compound  system  theory  remark  result
substitutional Cl on Ir sites at the IrAl(110)/TaN(0001) interface (WC-type TaN, Ta-terminated)  substituting on the most open Ir site, one solute atom per 1.14 nm², matched at 9:16 surface cells, rotated by 5.9°, TaN strained by -0.4% and -4.2%  DFT (r2SCAN)  not checked against measurements; an idealized interface, with no sites tried inside the TaN  segregation energy from a substitutional site in bulk IrAl (negative if bound) -1.59 eV
Ti substituting for Ir at the Σ3 (111)[1-10] symmetric tilt grain boundary in CsCl-type IrAl  one solute atom per 0.62 nm²  DFT-PBEsol  not checked against measurements  segregation energy from a substitutional site in bulk IrAl (negative if bound) (most stable site) -1.09 eV
P substituting for Ir at the metastable form of the coincidence interface of IrAl(110) with O-terminated α-quartz SiO2(0001)  substituting for Ir 0.2 Å from the interface plane, one solute atom per 1.27 nm², matched at 10:6 surface cells, rotated by 0°, SiO2 strained by 1.4% and -0.6%  DFT (r2SCAN)  not checked against measurements; an idealized interface, with no sites tried inside the SiO2; the partner has distorted; the clean interface may be only metastable; the host has moments that may be an artifact; the solute relaxes over 1 Å off that site  segregation energy from a substitutional site in bulk IrAl (negative if bound) -4.13 eV